Task: estimate the G0W0+BSE result for BaLa₂SnO₆ (No. 148) (remark: doubtful).
Answer: binding energy of the lowest direct exciton 0.702 eV, energy of the lowest bright exciton 5.368 eV and refractive index at 589 nm with excitons 2.053

Task: estimate the PBEsol result for HfCo5 (Cmmm).
Answer: volume 11.7 Å³ per atom